First-principles data

Within HSEsol, TiPt$_2$S$_3$Se$_3$ [P3m1, trigonal] (-1.6% biaxial strain in the (0001) plane) is found to have a calculated smallest direct gap of 0.803 eV.
MoNbRu$_4$Co$_2$ [Pmm2, orthorhombic] was studied in SevenNet-0 (machine-learned potential), where its volume equals 13.9 Å³/atom.